Calculated properties

* cubic HfRuIrAl in F$\bar{4}$3m: DFT-LDA bulk modulus 245 GPa
* tetragonal Ca$_{2}$IrZnC in P4/mmm: PET-OMat-S (machine-learned potential) bulk modulus 73 GPa